Calculated properties

Ge diffusion along the Ru(0001)/Ti-terminated TiN(111) coincidence interface, 16:13 coincidence cell, rotation angle 13.9°, TiN strained by 0.3% and 0.3% by DFT (r2SCAN) (remark: this method missed its lab check; an idealized interface) -> migration energy of the substitutional germanium–ruthenium vacancy complex along [21̄1̄0] 2.24 eV, migration energy of the substitutional germanium–ruthenium vacancy complex along [011̄0] 2.24 eV
diffusion of Ge along the (112̄1)[11̄00] symmetric tilt GB in hcp Ru by DFT (r2SCAN) (remark: this method missed its lab check) -> migration energy of the substitutional germanium–ruthenium vacancy complex along [11̄00] 1.50 eV, migration energy of the substitutional germanium–ruthenium vacancy complex along [112̄6̄] 1.55 eV